First-principles data

## Ca2Co3Ga3GeRu (Pmm2, orthorhombic)
DFT (r2SCAN) results
cell volume per atom: 17 A^3/atom

## Ba5Hf4KO18OsTc (P2/m, monoclinic)
DFT (r2SCAN) results
cell volume per atom: 14 A^3/atom

## C3CrHf4P2 (P-3m1, trigonal)
DFT (r2SCAN) results
cell volume per atom: 14 A^3/atom

## LiFe2Pd3Al6 (P-3m1)
DFT-LDA results
cell volume per atom: 13 A^3/atom

## B26P3 (P-1, triclinic)
DFT (r2SCAN) results
cell volume per atom: 8 A^3/atom

## Cr3Ga5Sr (P3m1, trigonal)
DFT (r2SCAN) results
cell volume per atom: 18 A^3/atom

## CuF4Sc2Te2 (C2/m, monoclinic)
r2SCAN+rVV10 results
cell volume per atom: 20 A^3/atom

## CoMn2Zn (Imm2, orthorhombic)
DFT (r2SCAN) results
cell volume per atom: 13 A^3/atom

## Al2MoO6 (P21/c)
DFT (r2SCAN) results
cell volume per atom: 11 A^3/atom

## Pb2NiSi2O7Br (P4bm)
hybrid DFT (HSE06) results
cell volume per atom: 15 A^3/atom

## Al2As2O17Sr7Ti4V2 (I4/mmm, tetragonal)
DFT (r2SCAN) results
cell volume per atom: 13 A^3/atom

## Dy2PdGeO6 (P42/mnm)
DFT (r2SCAN) results
cell volume per atom: 13 A^3/atom